Calculated properties

Formula & System & Functional & Remark & min. d(C–Ta), adsorbate C to surface Ta [Å] & Largest-magnitude change in C-C bond length on adsorption (signed) [Å] & Largest C-O bond length change upon adsorption [Å] \\
\hline
phenol adsorbed on bare cubic TaN(100), distorted & non-dissociative adsorption, θ = 0.65 nm⁻² & r2SCAN+rVV10 & the thin slab distorts; the surface is metastable, as it has a lower form & 2.31 & 0.140 & -0.017 \\